Sb2GaP2As (space group Imm2) by DFT-r2SCAN -> calculated density 4.734 g/cc, mean nearest-neighbor separation 2.548 Å, lattice parameter along the a axis 3.883 Å, b 3.923 Å, c-axis length 20.73 Å, ⟨dNN⟩ (Sb site, 4-fold coordination) 2.717 Å
CoAu7Si2 (space group I4/mmm) by DFT-r2SCAN -> calculated density 14.35 g/cc, mean nearest-neighbor separation 2.626 Å, lattice parameter along the a axis 4.181 Å, c-axis length 19.78 Å, mean first-shell distance ⟨R⟩ for the Au site 2.788 Å
Cs2AgRhCl6 (space group Fm-3m) by DFT-HSE06 -> calculated density 4.227 g/cc, mean nearest-neighbor separation 2.659 Å, lattice parameter along the a axis 10.27 Å, ⟨dNN⟩ (Cs site, 12-fold coordination) 3.637 Å
TaPt2Se4Te2 (space group Cm) by rev-vdW-DF2 -> calculated density 8.973 g/cc, mean nearest-neighbor separation 2.567 Å, lattice parameter along the a axis 19.18 Å, b 3.713 Å, c-axis length 5.938 Å, interaxial angle β in the conventional cell 91.30 °
In2AgSb (space group Amm2) by DFT-PBEsol -> calculated density 6.835 g/cc, mean nearest-neighbor separation 2.794 Å, lattice parameter along the a axis 4.611 Å, b 5.141 Å, c-axis length 9.414 Å, ⟨dNN⟩ (Ag site, 6-fold coordination) 2.804 Å
CaTlO3 (space group Pm-3m) by DFT-r2SCAN -> calculated density 6.609 g/cc, mean nearest-neighbor separation 2.268 Å, lattice parameter along the a axis 4.189 Å, ⟨dNN⟩ (Ca site, 12-fold coordination) 2.962 Å
Tl2Sc2As2O (space group I4/mmm) by r2SCAN+rVV10 -> calculated density 6.992 g/cc, mean nearest-neighbor separation 2.625 Å, lattice parameter along the a axis 4.272 Å, c-axis length 17.29 Å, ⟨dNN⟩ (Tl site, 14-fold coordination) 3.610 Å
Mn3Ir13 (space group Amm2) by DFT-r2SCAN (remark: not the ground state) -> calculated density 19.65 g/cc, mean nearest-neighbor separation 2.683 Å, lattice parameter along the a axis 7.688 Å, b 7.624 Å, c-axis length 7.679 Å, ⟨dNN⟩ (Mn site, 12-fold coordination) 2.715 Å
Cd4S3Se (space group Pc) by DFT-HSE06 -> calculated density 4.915 g/cc, mean nearest-neighbor separation 2.561 Å, lattice parameter along the a axis 6.856 Å, b 8.435 Å, c-axis length 7.300 Å, interaxial angle β in the conventional cell 90.00 °
Ta2Ir (space group I4/mmm) by DFT-r2SCAN -> calculated density 18.21 g/cc, mean nearest-neighbor separation 2.786 Å, lattice parameter along the a axis 2.889 Å, c-axis length 12.11 Å, ⟨dNN⟩ (Ir site, 12-fold coordination) 2.820 Å
B2 IrAl (space group Pm-3m), -0.75% [001] uniaxial strain by DFT-r2SCAN -> calculated density 13.61 g/cc, mean nearest-neighbor separation 2.590 Å, minimum first-shell coordination distance d_min of Ir 2.590 Å, d_max from Ir to its first coordination shell 2.590 Å, avg. transverse strain εT 0.217 %; vs observed: unstrained IrAl (Pm-3m): density 13.709 g/cm³ (X-ray)
MnPt4Ni4 (space group I4/mmm) by DFT-PBEsol -> calculated density 15.36 g/cc, mean nearest-neighbor separation 2.572 Å, lattice parameter along the a axis 7.941 Å, c-axis length 3.669 Å, ⟨dNN⟩ (Mn site, 12-fold coordination) 2.649 Å